Simulation summary

Crystal  Space group  Case  Method  Result
Co1 Ni3 Si8  #65  under +6.75% shear between [100] and [001]  GFN1-xTB (tight binding)  energy relative to the unstrained cell 1.844 meV/atom; shear stress 0.631 GPa
molybdenum diselenide  -  ultrathin sheet, isotropic in-plane strain of -0.5%  GFN1-xTB (tight binding)  energy relative to the unstrained cell 0.477 meV/atom; mean in-plane stress, positive in tension -0.477 N/m
α-quartz silicon dioxide  -  -2% [0001] uniaxial strain  Vashishta (force field)  energy relative to the unstrained cell 1.082 meV/atom; uniaxial stress, positive in tension -1.383 GPa
Ni1 Pt2 Si4 Zr1  #6  +2.4% [001] uniaxial strain  PET-OMat-S (machine-learned potential)  energy relative to the unstrained cell 2.378 meV/atom; uniaxial stress, positive in tension 1.927 GPa